Simulation summary

Within r2SCAN+rVV10, wurtzite AlN with 8.33% La on the cation sublattice ((0001)-oriented film at 0% biaxial strain, single Al44La4N48 special quasirandom structure) is found to have a cell volume per cation of 22.21 Å^3, a lattice parameter ratio c/a of 1.596, an internal parameter u averaged over the cell of 0.3828 and a σin-plane, mean (+ tensile, − compressive) of 0.0 GPa.
An O atom (bonded to 2 In, 1 Ga and 1 Zn; to 1 In, 1 Ga and 1 Zn without the defect; 2.73 Å from the defect) at an O vacancy (charge +2; the missing O was bonded to 2 In and 1 Ga; nearest metals In at 2.2 Å, Ga at 2.3 Å, Zn at 2.8 Å and In at 3.3 Å) in underdense amorphous InGaZnO4 of density 4.75 g/cm³ was studied in LAK on r2SCAN geometries (remark: such values missed their lab check; a learned potential made the glass; includes a lasting rearrangement of the glass), where its ¹⁷O quadrupole coupling C_Q (eQV_zz/h) equals 3.07 MHz.
Tetrakis(dimethylamido)hafnium adsorbed on a full inhibitor layer of ethanol (bound by EtOH → C2H5O* + ½ H2; 4.7 per nm²) on clean (111) facet of Cu (in-plane cell area 1.48 nm²) was studied in transition-state theory on r2SCAN+rVV10 (remark: not checked against measurements; with estimated vibrations), where its log10 of the molecular desorption rate constant in s⁻¹ at 150 °C equals 12.7.
an anatase cell of 8 TiO2 units with 2 Ga and 2 Ta occupying Ti positions (lowest-energy config. found, stress = 0, SG C2/m, ideal anatase axes, a ≤ b) was studied in LDA (remark: the same calculation in r2SCAN+rVV10 missed its lab check), where its wavenumber of the soft transverse optical phonon polarised along a equals 142 1/cm, its polar soft-mode frequency ωSM along b equals 264 1/cm, its soft-mode frequency along the c axis equals 321 1/cm, its relative contribution of the soft mode to the lattice dielectric constant along a equals 0.13, its fraction of the b-axis ionic permittivity due to the soft mode equals 0.57 and its soft-mode fraction of the ionic dielectric constant along c equals 0.14.
Within PBEsol, a single Rh adatom on Rh(111) with 25% of the surface-layer atoms replaced by Pt (remark: functionals disagree on its spin; the added element's arrangement is assumed) is found to have a shortest adatom–Rh bond length at the global-minimum site of 2.44 Å, a height h at the preferred adsorption site, above the top atom of the clean surface of 1.81 Å, an atoms-in-molecules (AIM) charge at the lowest-energy site of 0.06 e and a magnitude of the adatom's Hirshfeld magnetic moment (spin only) at the lowest-energy site of 0.00 μB.
Within rev-vdW-DF2, BH3 adsorbed on the bare (0001) facet of Ru (molecular adsorption, coverage 0.99 nm⁻²) (remark: the same calculation in r2SCAN+rVV10 missed its lab check) is found to have an adsorption energy referenced to half a gas-phase B2H6 molecule of -1.98 eV.
Within ωB97M-V//r2SCAN+rVV10, SiH2(NHtBu)2 adsorbed on hydroxylated monoclinic HfO2(-111), with 2.3 terminal OH and 2.3 bridging OH per nm² (coverage 0.76 per nm², intact) (remark: not checked against measurements) is found to have an E_slab+ads − E_slab − E_ads,free of -1.81 eV.
the removal of one oxygen atom from an isolated HCOCl molecule to leave CHCl was studied in CCSD(T)//ωB97X-D3(BJ) (remark: not checked against measurements; a ground state's spin is unsure; spin-contaminated), where its energy required to break the bond at T = 0 K equals 7.70 eV.
Within CCSD(T)//ωB97X-D3(BJ), gaseous BMe2(NSi2H6) (name: (disilylamino)dimethylborane) (remark: not checked against measurements; the ion is at best metastable) is found to have an electron affinity E(optimized neutral) − E(optimized anion) of -0.77 eV and an E(neutral) − E(anion) at the anion's equilibrium geometry of 0.77 eV.
Within PBEsol with a finer k-mesh on r2SCAN+rVV10 geometries, a zero-bias MIM junction of FE Hf0.5Zr0.5O2(001) (Pca2_1) with W(110) on both sides (thickness: 8 cation planes, alloy: ordered, electrodes: bcc W strained to the film, model: abrupt, single-domain, P reference: cubic fluorite, top interface: 1/6 added O per outermost cation) (remark: not checked against measurements) is found to have an energy difference between polarization states (up minus down) of -0.07 J/m^2.
Within PBEsol ΔSCF on HSE06 geometries, an O atom (bonded to 3 Hf at 2.04 to 2.21 Å; 5.0 Å from the defect's centre; 4.3 Å into the amorphous HfO2 from the interface) at an O vacancy (charge +1; spin moment 1 μB; 1.7 Å into the amorphous HfO2 from the interface) in a stack of amorphous Al2O3 with an amorphous HfO2 overlayer (remark: atoms' shifts narrowly missed their lab check; one small model of the interface; the mean of any spin-split line; includes a wider rearrangement of the stack; the carrier is trapped on other atoms nearby) is found to have an O 1s core-level shift with respect to the mean binding energy in the interior of a-HfO2 without the defect of 0.49 eV.
Within ωB97X-D3(BJ), gaseous SnH3Me⁺ (doublet, cation of: trihydrido(methyl)tin) is found to have an energy of zero-point vibrations of 1.460 eV, a lowest harmonic wavenumber ν̃_min of 98 1/cm and a highest harmonic vibrational frequency of 3257 1/cm.
The reaction C2H5S* + H2 → EtSH + H* at a full inhibitor layer of ethanethiol (bound by EtSH + OH* → C2H5S* + H2O; 4.5 per nm²) on amorphous Al2O3 with 7.2 OH per nm² (1.11 nm² cell) was studied in r2SCAN+rVV10 (remark: this method missed its lab check on layers' densities and losses; one patch of a glass that a learned potential made; the slab has a lower form), where its reaction energy from the separated reactants to the adsorbed products equals 0.62 eV, its ΔE, separated reactants → separated products equals 1.36 eV and its by-product desorption energy equals 0.73 eV.
the transition state of the gas-phase reaction Ru(C2H5)Cp(CO) + SiH(OSiH3)3 → RuH(Si(OSiH3)3)(C2H5)Cp(CO) (singlet path; second reactant: a molecular model of a hydride; surface modeled: silica) was studied in ωB97X-D3(BJ), where its distance between the H and Si atoms of the bond being broken equals 1.47 Å, its Mayer bond index of the breaking H···Si bond equals 0.93, its forming Ru–H bond length equals 2.66 Å, its Ru–H Mayer bond order (forming bond) equals 0.04, its forming Ru–Si bond length equals 3.45 Å and its Ru–Si Mayer bond order (forming bond) equals 0.06.
Within rev-vdW-DF2 on r2SCAN+rVV10 geometries, one Pt atom on free-standing graphene with a divacancy whose 4 rim atoms are replaced by O (remark: not checked against measurements) is found to have an activation energy for penetration of the sheet from the site where it lands of 2.42 eV.
a Pca2_1 ZrO2 (110) slab in vacuum (8 cation layers) (polar axis along c, 1 HF adsorbed on each surface per 37 Å² cell) was studied in HSE06 on r2SCAN+rVV10 geometries (remark: not checked against measurements; sensitive to the arrangement of H; the k-mesh can miss a band edge), where its χ (bulk CBM, two-surface average) equals 2.79 eV.